Computed values

Compound, Method, Remark, Spin-splitting energy E(S = 1) − E(S = 0) [kJ mol⁻¹], Energy of the quintet relative to the singlet [kJ/mol]
gaseous Ni(NH2)2Cl2, ωB97M-V//ωB97X-V, "spin-contaminated; a species has a lower, rearranged form", 8.5, 26.5